Task: estimate the DFT (r2SCAN) result for hexagonal Sc₅Ge₃N (P6₃/mcm, no. 193).
Answer: theoretical bandgap energy 0.00 eV

Q: What does HSE06, as a correction to r2SCAN give for wolframite TaInO₄(010) surface (P2/c, no. 13)?
A: The E_vac − EC (HSE06) is 2.61 eV and the ionisation energy calculated with HSE06 is 7.95 eV.